Calculated properties

crystal & space group & system & functional & result \\
\hline
ScNbSi & P4/nmm & (100) surface, 3.8 Å film & MVS & density of states within about 0.2 eV of the Fermi energy 1.063 states/eV per atom \\
TaWAu & P4/nmm, tetragonal & - & OFR2 & density of states within about 0.2 eV of the Fermi energy 0.716 states/eV per atom \\
ScZr4Co5(110) slab & P4/mmm, tetragonal & d_slab = 8.9 Å & DFT-r2SCAN & density of states within about 0.2 eV of the Fermi energy 0.637 states/eV per atom; spin polarization around the Fermi energy 7.54 %; largest single-site spin moment (m_max) 1.435 μB \\
Co2Ga2Sn & P-3m1, trigonal & - & mBEEF & density of states within about 0.2 eV of the Fermi energy 0.701 states/eV per atom \\